Simulation summary

Compound, Space group, Functional, Remark, Energy of mixing from VZn8 and VPt8 in the I4/mmm structure [meV/atom]
VZn3Pt5, Imm2, vdW-DF2, doubtful: it includes the strain energy of another functional's geometry, -253.8